{"formula": "Bi₁₂CoO₂₀ sillenite", "xc": "r2SCAN+U", "bulk elastic modulus [GPa]": 62}
{"formula": "rhombohedral Nb₂CSb₂", "sg": "No. 166", "case": "121Sb Mössbauer spectroscopy", "xc": "r2SCAN+rVV10", "Sb isomer shift relative to InSb [mm/s]": -2.70, "Sb quadrupole interaction eQV_zz [mm/s]": 16.20, "zz component of the Sb electric-field-gradient tensor in its principal axis system [×10²¹ V/m²]": -37.0, "EFG asymmetry (Sb)": 0.00}